the second intermediate in the aqueous cleavage of the Sn-O bond of Sn(OH)3-OSn(OH)2CH3 (a cluster model of a tin-oxo resist) by HF2⁻ (3 further explicit waters, etchant at 1 mol/L, a path on which the metal first binds the new group; at this point: with the bond whole and a new group other than water on the metal) was studied in B3LYP-D4/C-PCM, where its distance between the central Sn and the leaving O equals 2.187 angstrom. Within B3LYP-D4/C-PCM, transition state 1 in the aqueous-phase Sn–O scission of the SnO2 model cluster Sn(OH)3-OSn(OH)3 by H3PO4 (2 further explicit waters, etchant at 1 mol/L, a path on which the metal first binds the new group; at this point: Sn-O forms and H transfer) is found to have a distance between the central Sn and the leaving O of 2.088 angstrom, a magnitude of the imaginary wavenumber of 51 1/cm, a Sn···O distance for the bond being formed of 3.374 angstrom and an angle between the forming bond and the leaving-group bond of 84 degrees. Within B3LYP-D4/C-PCM, the third transition state in the aqueous cleavage of the Sn-O bond of Sn(CH3)2(OH)-OSn(OH)2CH3 (a cluster model of a tin-oxo resist) by HF2⁻ (3 further explicit waters, etchant at 1 mol/L, a path on which the metal first binds the new group; at this point: 2 H transfers) is found to have a distance between the central Sn and the leaving O of 2.081 angstrom and a magnitude of the imaginary wavenumber of 268 1/cm. the third transition state in the aqueous cleavage of the Sn-O bond of Sn(OH)3-OIn(OH)2(H2O) (a cluster model of an oxide of In, Ga, Zn or Sn, such as IGZO or ITO) by H3PO4 (3 further explicit waters, etchant at 1 mol/L, a path on which the metal first binds the new group; at this point: Sn-O breaks) was studied in B3LYP-D4/C-PCM, where its distance between the central Sn and the leaving O equals 2.864 angstrom and its magnitude of the imaginary wavenumber equals 140 1/cm.